Simulation summary

When Rh2Zn2Al7 [C2/m] is calculated with DFT-r2SCAN, the reflectance at a wavelength of 450 nm is 62 %, the reflectance at a wavelength of 550 nm is 61 %, the reflectance at a wavelength of 633 nm is 61 % and the reflectance at a wavelength of 650 nm is 61 %. When Ti4RhIr3 [No. 139] is calculated with DFT-r2SCAN (remark: metallic, and in good metals electrons carry most of the heat), the Pugh's ductility index (B/G) is 2.89, the longitudinal wave speed cL is 5.30 km s⁻¹, the transverse speed of sound is 2.58 km s⁻¹, the Debye sound velocity vD is 2.90 km s⁻¹, the Debye characteristic temperature is 351 K and the κL,min is 0.96 W/(m K). We ran r2SCAN+rVV10 on Ba2Zn2P3 [No. 12] and found that its Pugh's ductility index (B/G) is 1.48, its longitudinal wave speed cL is 4.57 km s⁻¹, its transverse speed of sound is 2.72 km s⁻¹, its Debye sound velocity vD is 3.01 km s⁻¹, its Debye characteristic temperature is 310 K and its κL,min is 0.67 W/(m K). We ran DFT-HSE06 on FeOF [I41/a] and found that its largest magnitude of the magnetisation integrated over one Fe-centred atomic sphere is 3.88 μ_B and its largest magnitude of the magnetisation integrated over one O-centred atomic sphere is 0.11 μ_B. Experiment gives FeOF (P42/mnm) an ordered moment of 4.8 μB (for Fe, 4.2 K).